Simulation summary

the gas-phase reaction Mo(CO)5(NCMe) → Mo(CO)5 + MeCN (NCMe: acetonitrile) was studied in ωB97M-V//PBE0-D3(BJ) (remark: this method missed its lab check), where its reaction Gibbs energy, Δ_rG, at T = 500 K and p = 1 bar equals 43 kJ mol⁻¹ and its reaction Gibbs energy, Δ_rG, at T = 700 K and p = 1 bar equals 11 kJ mol⁻¹.